- [Cr(C6H5O7)(OH)(H2O)2]- in aqueous media, octahedral, quartet, ligand bound by 1 alcohol O and 2 carboxyl O, protonated at carboxyl O; ligand, in any protonation state: citrate: B3LYP-D4/C-PCM with 12 explicit outer waters average of the Cr–O(alcohol) bond lengths 1.934 Å, average Cr–O bond distance for coordinated carboxy groups 1.998 Å, average Cr–OH bond length 1.945 Å, d_avg(Cr–OH₂) 2.041 Å, number of hydrogen bonds accepted from the solute by outer-shell water molecules 4, count of accepted hydrogen bonds from outer-sphere water 8